Simulation summary

r²SCAN+rVV10 predicts that a surface Al atom (bonded to H and 8 Al; 0.3 Å above the adsorbate-free surface's top heavy atom) beside the adsorbed product of the step SiH4 → SiH3* + H* on clean Al(111) surface (at a coverage of 0.91/nm²) (remark: the product may have lower forms) has a d(Al–H) of 1.62 Å, a smallest bonded Al–Al distance of 2.82 Å and an upper end of the Al–Al bond-length range of 3.01 Å.
binary-encounter-Bethe (BEB) theory on G0W0 levels//ωB97X-D3(BJ) gives gaseous TaClBr2 (name: dibromochlorotantalum) (remark: not checked against measurements; a ground state's spin is unsure) a σ_ion (total, electron impact, 50 eV) of 16.8 Å², a σ_ion (total, electron impact, 70 eV) of 17.0 Å², a σ_ion (total, electron impact, 100 eV) of 16.0 Å², a σ_ion (total, electron impact, 200 eV) of 12.1 Å², a σ_ion (total, electron impact, 500 eV) of 6.82 Å² and a σ_ion (total, electron impact, 1000 eV) of 4.07 Å².
GGA-PBEsol gives the band of the O-H stretch of weakly hydrogen-bonded OH bonded to Si (one mode per cell) at the reacting site before the step O-H* + (O)2Hf(C5H5)(NMe2)* → (O)3Hf(C5H5)* + HNMe2 (earlier: HfCp(NMe2)3 binds at O-H and loses NMe2 as HNMe2, then the grafted group loses NMe2 as HNMe2 to another O-H) on OH-terminated amorphous SiO2 (4.1 OH nm⁻²) (1.5 nm² per periodic cell) (remark: such values missed their lab check in r2SCAN+rVV10; one small patch, and a learned potential made the glass) a harmonic frequency of 3632 cm^-1.
rev-vdW-DF2 predicts that atomic H adsorbed on Ir(211) precovered with 2.2 (Cp) per nm² (1.82 nm² cell) (remark: this method missed its lab check on clean surfaces) has an E_f [reference species: H2(g)] of -0.58 eV.
r²SCAN predicts that osmium diffusing interstitially in cubic HfC (hafnium carbide) (space group #225) has a Bader charge on Os in the most stable configuration of 0.10 e, a m_Os, lowest-energy state of 0 μB, a ΔV_rel (ground state) of 26.7 Å3, a minimum Os-C distance in the ground state of 1.95 Å and a minimum Os-Hf distance in the ground state of 2.23 Å.
PBEsol ΔSCF on r²SCAN+rVV10 geometries gives a Cl atom (in Cl3Si; bonded to Si) of the adsorbed product of the step SiCl4 → SiCl3* + Cl* on clean Ru(0001) surface (at a coverage of 0.99/nm²) (remark: its lab check passed, but had no case like this; the product may have lower forms) a BE(Cl 2p3/2) relative to the Fermi edge with single-line experimental calibration of 199.10 eV.
r²SCAN gives Fd-3m Ge_(1−x)S_x with x = 1.56% (6.8×10²⁰ substitutional S atoms per cm³) (periodic dopants in the neutral charge state, lattice vectors of the r2SCAN-relaxed undoped host) a mean Δa/a_0 (free cell) of 0.163 % and a (Δa/a)/N_dopant of 2.38 Å3.
HSE predicts that an O vacancy with 2 N in place of 2 O beside it near the interface of monoclinic HfO2(001) on amorphous SiO2 (interface 1, 0.2 Å deep in the monoclinic HfO2) (remark: one site in one model; the defect moves or rebonds away from this site) has a net spin polarization N↑ − N↓ in charge state +1 of 1 μB and a largest local magnetic moment by Hirshfeld analysis, on N, charge state +1 of 0.72 μB.
r²SCAN+rVV10 predicts that pyridine adsorbed on fluorinated bixbyite Y2O3(111), with 9.3 F per nm² (adsorbed as the whole molecule, 0.52 per square nanometre) (remark: one of several forms of this termination) has a Q_Bader(adsorbate), net of 0.05 e and an E_vac(after adsorption) − E_vac(before adsorption) of -0.68 eV.
DD-r²SCAN gives a magnesium atom occupying a gallium lattice site adjacent to a germanium atom occupying a gallium lattice site in beta-gallium oxide (most stable geometry for each charge state) (remark: not checked against measurements) a P_min (q = 0), lowest principal value of the elastic dipole tensor P_ij (P > 0 for expansion) of 0.9 eV, a median of the three elastic dipole tensor eigenvalues for the defect with charge 0 (positive when the crystal tends to expand) of 1.9 eV and a largest eigenvalue of the defect force-dipole tensor at charge 0 (positive when the defect expands the lattice) of 3.1 eV.
LAK on r²SCAN geometries predicts that an O atom (bonded to 3 In and 1 Zn; 3.37 Å from the defect) at an O vacancy (charge +2; the missing O was bonded to 3 In and 1 Zn; nearest metals Zn at 2.1 Å, In at 2.3 Å, In at 2.4 Å, In at 2.6 Å and Ga at 3.8 Å) in amorphous indium gallium zinc oxide with an atomic ratio of In:Ga:Zn = 3:1:1 (remark: such values missed their lab check; a learned potential made the glass) has an electric quadrupole coupling constant C_Q of the O-17 nucleus of -2.04 MHz.
r²SCAN+rVV10 predicts that an O atom (in CHO; bonded to C, and to Ge of the surface) of reacted CO (turned into CHO2 (with OH from the slab, on Ge)) on Ge(100)-2×1 surface saturated with H–Ge–Ge–OH dimers, all oriented the same way within a row (at a coverage of 0.78/nm²) (remark: other products may be lower) has a d(O–C) of 1.31 Å, a length of the O-Ge bond to the substrate of 1.88 Å and a height relative to the topmost heavy atom of the surface before adsorption of 0.0 Å.
HSE gives a zinc-site vacancy adjacent to a tungsten atom occupying an indium lattice site in monoclinic InGaZnO4 (IGZO) (space group #10) (Ga and Zn ordered in rows, charge 0, spin 1/2, on the In site with 6 O at a mean 2.19 Å, about C1 symmetry, nucleus: W with 7 O at 1.87 to 2.60 Å, part of the defect and with the most spin) (remark: transition-metal guests' couplings missed their lab check; sensitive to the k-mesh; much of the isotropic part may be the PAW potential's error; the PAW potential made test molecules' isotropic parts too large; the orbital term is left out, and may be large; the isotropic part lacks core polarization; in a test radical the isotropic part was over 25% off the all-electron value) an isotropic hyperfine parameter a for ¹⁸³W of -163 MHz.
r²SCAN+rVV10 gives the reaction O-H* + InMe3 → O-InMe2* + CH4 (first ligand exchange) on OH-terminated amorphous Al2O3 (7.2 OH/nm²) (in-plane supercell area 1.11 nm²) (remark: one patch of a glass that a learned potential made) a bond distance of the new In-O bond in the product state of 2.23 Å.
DD-r²SCAN predicts that a nitrogen atom occupying an oxygen lattice site in rhombohedral perovskite lanthanum aluminate (total magnetization (μB): 0 for q = +3, 1 for q = +2, metastable minimum for q = +2) (remark: it has rearranged away from the named sites; one charge is never the lowest (negative U); from an extrapolated curve; such barriers missed their lab check, and real ones can be far lower) has a classical barrier to electron trapping by the defect in charge state +3, from configuration-coordinate curves of 0.00 eV, an electron capture barrier from Marcus theory (initial charge state +3) of 0.00 eV and a nonradiative hole capture barrier in the Marcus approximation, charge state +2 before capture of 2.26 eV.
HSE predicts that interstitial fluorine adjacent to a phosphorus atom occupying a silicon lattice site in 4H-silicon carbide (4H polytype, charge +1, spin 1/2, on the quasi-cubic site of Si, about C1 symmetry, nucleus: C with 1 P at 1.77 Å, 2 Si at 1.83 to 1.90 Å and 1 F at 2.02 Å, with the most spin) (remark: this charge is never the stable one) has an A(¹³C) principal value (smallest in magnitude) of 17.5 MHz, a middle principal component of the carbon-13 HFC tensor (ordered by magnitude) of 18.3 MHz, a principal ¹³C hyperfine coupling constant of largest magnitude of 218 MHz and a core-polarization contribution to the ¹³C isotropic hyperfine coupling constant of -78.2 MHz.